Calculated properties

mBEEF gives MgCdZn2S4 (P-42m) (-2% biaxial strain in the (001) plane) an E_strained − E_unstrained of 7.215 meV/atom and a mean in-plane normal stress in the tension-positive convention of -2.023 GPa.